Computed values

According to DFT-HSE06, ordered W0.5Mo0.5Si2 (P4/mmm) has a formation energy of -0.5 eV/atom.
According to DFT-PBEsol, NaTlCaS2 (C2/m) has a formation energy of -1.2 eV/atom.
According to DFT-HSE06, CsRbCu4V2S8 (Pm) has a formation energy of -1.0 eV/atom.
According to DFT-r2SCAN, Sr2GeSe4 (P2_1/m) has a formation energy of -1.5 eV/atom.
At the PET-MAD-S 1.6+D3(BJ) (machine-learned potential) level, Mg4Cl3FAt4 (I-42m) shows a formation energy of -1.6 eV/atom.
At the DFT-r2SCAN level, Ca2HgF6 (Immm) shows a formation energy of -3.4 eV/atom.
At the DFT-PBEsol level, Ba2LaNbO6 (R-3) shows a formation energy of -3.1 eV/atom.
At the DFT-r2SCAN level, Sr2Pb2Ge2Sb3As (Cm) shows a formation energy of -0.4 eV/atom.
According to rev-vdW-DF2, Nb4ZnSnC2 (P-6m2) (remark: doubtful: it includes the strain energy of another functional's geometry) has a formation energy of -0.4 eV/atom.
At the SevenNet-0+D3(BJ) (machine-learned potential) level, ZrP2O6F2 (P-3m1) shows a formation energy of -2.7 eV/atom.
According to DFT-HSE06, Ti2Ta4N3 (Cm) (remark: doubtful: it includes the strain energy of another functional's geometry) has a formation energy of -1.2 eV/atom.
According to MS1, Li2BaCaP2 (P-3m1) has a formation energy of -1.1 eV/atom.